Calculated properties

When a sheet of Mo2SSeTe2 in C2/m (1 layer) is calculated with rev-vdW-DF2, the calculated smallest direct gap is 1.349 eV.
We ran DFT-r2SCAN on the CsS3(010) surface in P-1, #2 (t_film = 9.1 Å) and found that its calculated smallest direct gap is 2.050 eV.
We ran sX-LDA on a (11-20) film of RbBS2 (about 8 Å thick) and found that its calculated smallest direct gap is 3.380 eV.
We ran N12 on the cadmium(II) oxide(111) surface in Pm-3n, #223 (t_film = 3.6 Å) and found that its calculated smallest direct gap is 1.965 eV. Measurements on bulk CdO (rocksalt, Fm-3m) find a smallest direct gap of 2.35 eV (direct optical gap).
When a 2D form of Sn2ZnO3 in Pmmn, #59 (N = 2 layers) is calculated with r2SCAN+D3(BJ), the calculated smallest direct gap is 1.897 eV.
We ran r2SCAN+D4 on the LiBa2AlS4(001) surface in P2_1/m, #11 (t_film = 15.6 Å) and found that its calculated smallest direct gap is 2.911 eV.
When the YScCSe(11-20) surface in R3m, #160 (t_film = 5.4 Å) is calculated with GW (G0W0 from r2SCAN), the calculated smallest direct gap is 1.629 eV.
When a sheet of Cu2MoSe4 in I-42m (1 layer) is calculated with optPBE-vdW, the calculated smallest direct gap is 1.346 eV.